First-principles data

Crystal, Symmetry, Case, Method, Remark, Result
SnSi7Ge8, "P-4m2, #115", -, PET-OMAD-S (machine-learned potential), -, lowest q = 0 optical phonon frequency ν_opt (minus sign if imaginary) 39.99 cm-1
Na3Li2Cl5, C2/m, -, PBE, -, calculated density 2.089 g/cm³; average nearest-neighbor distance 2.679 Å; a 12.92 Å; b 3.849 Å; c 9.521 Å; β (conventional cell) 119.1 degrees
Li2MnO2F, "Cc, #9", under biaxial strain of -1% in the (001) plane, PBEsol, doubtful: the gap is so narrow that the bands may be inverted, directionally averaged hole effective mass (harmonic mean) 1.682 m_0
Ga2Al3As5, "I-4m2, #119", under biaxial strain of +1.6% in the (001) plane, HSEsol, -, calculated smallest valence-to-conduction band gap at the same k-point 1.473 eV